Simulation summary

| compound | space group | method | remark | result |
|---|---|---|---|---|
| rhombohedral cesium silver phosphide (Cs3Ag3P2) | #166 | BLYP | doubtful: it includes the strain energy of another functional's geometry | heat of formation -0.38 eV per atom |
| tetragonal Ba2ZnAl intermetallic | #123 | PBEsol | - | Debye temperature derived from elastic moduli 198.9 K |
| rhombohedral Al3In2P4As | #160 | LDA | - | calculated band gap 0.64 eV |
| rhombohedral zinc aluminum gallium oxide (Zn2AlGa3O8) | #166 | r²SCAN | - | atomic volume 10.1 Å3/atom |